r2SCAN+rVV10 with HSE06 band edges predicts that the H interstitial in caesium selenocyanate in Pnma (in the growth regime where the defect forms most readily) has a formation energy (EF = Eg/2) of 1.79 eV.

HSE06 hybrid DFT predicts that Na at the Ca position in rock-salt calcium monoselenide (remark: further charges may be stable) has a (−/0) level relative to the valence band maximum of 0.08 eV and a (−/0) level's depth below the conduction band minimum of 2.89 eV.